ωB97M-V//ωB97X-D3(BJ) gives the gas-phase ligand exchange Ru(C2H5)Cp(CO)2 + SiH3N(CH3)2 → Ru(N(CH3)2)Cp(CO)2 + SiH3CH2CH3 (remark: not checked against measurements; part of the path wasn't followed, so the barrier may be higher) a transition-state enthalpy at 298 K (relative to the separated reactants, singlet path) of 245.9 kJ/mol.